First-principles data

crystal & case & functional & remark & Al 2p3/2 core-electron binding energy (CEBE) from the adsorbate-free substrate's vacuum level on a scale anchored to one measured line [eV] \\
\hline
bare α-Al2O3(0001) & surface Al atom (bonded to 3 O, and to Cl of the adsorbate; 0.4 Å above the adsorbate-free surface's top heavy atom; one of 2 alike) beside the adsorbed product of the step HfCl3* → HfCl2* + Cl* (earlier: HfCl4 dissociates at its bond to Cl), coverage 0.73 per nm² & HSE06 ΔSCF on r2SCAN+rVV10 geometries & its lab check passed, but had no case like this; its calibration, in a metal, may not carry over; the product may have lower forms & 79.06 \\